{"compound": "Mn3N (manganese nitride)", "system": "slab model of the (11-20) surface, about 8 Å thick, with Ni for the outermost Mn", "method": "PBEsol", "remark": "doubtful", "mean nearest-neighbour distance [Å]": 2.001, "thickness d from the bottommost to the topmost atom [Å]": 6.500, "first-neighbor distance from a substitutional site to the film's host atoms [Å]": 1.848}
{"compound": "orthorhombic Y-Zn-Al compound Y6Zn5Al", "space_group": "#65", "system": "(010) facet, 7.5 Å film", "method": "r2SCAN", "mean nearest-neighbour distance [Å]": 3.034, "vertical distance between the film's topmost and bottommost nuclei [Å]": 4.986, "minimum nearest-neighbour distance [Å]": 3.000}
{"compound": "monoclinic BaScAuS3 (barium scandium gold sulfide)", "space_group": "#11", "system": "(010) facet, 5.9 Å film", "method": "HSE06", "mean nearest-neighbour distance [Å]": 2.513, "vertical distance between the film's topmost and bottommost nuclei [Å]": 4.881, "minimum nearest-neighbour distance [Å]": 2.326}
{"compound": "hexagonal TaNbInC (tantalum niobium indium carbide)", "space_group": "#187", "system": "(11-20) facet, 6.3 Å film", "method": "r2SCAN", "mean nearest-neighbour distance [Å]": 2.314, "vertical distance between the film's topmost and bottommost nuclei [Å]": 4.682, "minimum nearest-neighbour distance [Å]": 2.058}
{"compound": "rhombohedral Ni-Ag-Cu compound NiAgCu2", "space_group": "#166", "system": "(11-20) facet, 6.6 Å film", "method": "PBEsol", "mean nearest-neighbour distance [Å]": 2.441, "vertical distance between the film's topmost and bottommost nuclei [Å]": 5.762, "minimum nearest-neighbour distance [Å]": 2.286}
{"compound": "tetragonal Rh-Pd compound RhPd3", "space_group": "#139", "system": "(100) facet, 3.9 Å film", "method": "PBEsol", "mean nearest-neighbour distance [Å]": 2.614, "vertical distance between the film's topmost and bottommost nuclei [Å]": 2.174, "minimum nearest-neighbour distance [Å]": 2.611}
{"compound": "TiCrAs", "space_group": "P-62m", "system": "(10-10) surface, 5.7 Å film", "method": "PBEsol", "mean nearest-neighbour distance [Å]": 2.469, "vertical distance between the film's topmost and bottommost nuclei [Å]": 4.101, "minimum nearest-neighbour distance [Å]": 2.380}
{"compound": "rhombohedral Ge3Si6C", "space_group": "#160", "system": "(11-20) facet, 5.6 Å film", "method": "PBEsol", "mean nearest-neighbour distance [Å]": 2.241, "vertical distance between the film's topmost and bottommost nuclei [Å]": 4.723, "minimum nearest-neighbour distance [Å]": 1.603}
{"compound": "Mo2AlC", "space_group": "R3m", "system": "(11-20) surface, 9.0 Å film", "method": "r2SCAN", "mean nearest-neighbour distance [Å]": 2.212, "vertical distance between the film's topmost and bottommost nuclei [Å]": 7.810, "minimum nearest-neighbour distance [Å]": 1.984}
{"compound": "CaTaNO2", "space_group": "I4/mcm", "system": "(100) surface, 8.1 Å film", "method": "HSE06", "mean nearest-neighbour distance [Å]": 2.034, "vertical distance between the film's topmost and bottommost nuclei [Å]": 7.239, "minimum nearest-neighbour distance [Å]": 1.838}
{"compound": "orthorhombic HgCdSSe", "space_group": "#31", "system": "(100) facet, 10.6 Å film", "method": "HSE06", "mean nearest-neighbour distance [Å]": 2.538, "vertical distance between the film's topmost and bottommost nuclei [Å]": 8.991, "minimum nearest-neighbour distance [Å]": 2.456}
{"compound": "V2Mn3Al", "space_group": "P4/mmm", "system": "(110) surface, 8.1 Å film", "method": "r2SCAN", "remark": "doubtful", "mean nearest-neighbour distance [Å]": 2.571, "vertical distance between the film's topmost and bottommost nuclei [Å]": 6.675, "minimum nearest-neighbour distance [Å]": 2.547}
{"compound": "UNCl", "space_group": "P4/nmm", "system": "(100) surface, 7.6 Å film", "method": "PBEsol", "mean nearest-neighbour distance [Å]": 2.399, "vertical distance between the film's topmost and bottommost nuclei [Å]": 5.777, "minimum nearest-neighbour distance [Å]": 2.108}
{"compound": "monoclinic HfZrCoSi2 (hafnium zirconium cobalt silicide)", "space_group": "#12", "system": "(010) facet, 3.8 Å film", "method": "r2SCAN", "mean nearest-neighbour distance [Å]": 2.418, "vertical distance between the film's topmost and bottommost nuclei [Å]": 2.619, "minimum nearest-neighbour distance [Å]": 2.253}
{"compound": "monoclinic Zn3Cd3S4Se2", "space_group": "#5", "system": "(100) facet, 18.1 Å film", "method": "HSE06", "mean nearest-neighbour distance [Å]": 2.405, "vertical distance between the film's topmost and bottommost nuclei [Å]": 16.90, "minimum nearest-neighbour distance [Å]": 2.272}
{"compound": "cubic Ti2Co6B (titanium cobalt boride)", "space_group": "#225", "system": "(111) facet, 12.5 Å film", "method": "r2SCAN", "remark": "doubtful", "mean nearest-neighbour distance [Å]": 2.055, "vertical distance between the film's topmost and bottommost nuclei [Å]": 10.63, "minimum nearest-neighbour distance [Å]": 1.909}